Calculated properties

r2SCAN+rVV10 run on freestanding Hf0.5Zr0.5O2 membrane with (100) faces and 6 cation layers, derived from the polar oIII polymorph (Pca2_1), polar axis along c, alternating Hf and Zr planes, 2 H2O adsorbed per 26 Å² surface cell on each side (remark: not checked against measurements) finished: separation of cation layers 1 and 2 (layer 1 at the face with positive polarization charge) = 2.647 Å, separation of cation layers 2 and 3 (layer 1 at the face with positive polarization charge) = 2.628 Å, separation of cation layers 3 and 4 (layer 1 at the face with positive polarization charge) = 2.626 Å, separation of cation layers 4 and 5 (layer 1 at the face with positive polarization charge) = 2.624 Å, separation of cation layers 5 and 6 (layer 1 at the face with positive polarization charge) = 2.632 Å
r2SCAN+rVV10 run on isolated slab with 3 metal-atom layers built from bulk P21/c ZrO2 in the (-111) orientation, equilibrium in-plane lattice, per-area values based on the as-cut area, adsorbate-free (remark: not checked against measurements) finished: distance between cation planes 1 and 2, counting inward from the surface (average of top and bottom faces) = 3.209 Å
r2SCAN+rVV10 run on isolated slab with 6 metal-atom layers built from bulk P21/c HfO2 in the (100) orientation, with 2 adsorbed NH3 per face in a 27 Å² surface unit cell (remark: not checked against measurements) finished: distance between cation planes 1 and 2, counting inward from the surface (average of top and bottom faces) = 2.207 Å, distance between cation planes 2 and 3, counting inward from the surface (average of top and bottom faces) = 2.784 Å, distance between cation planes 3 and 4, counting inward from the surface (average of top and bottom faces) = 2.234 Å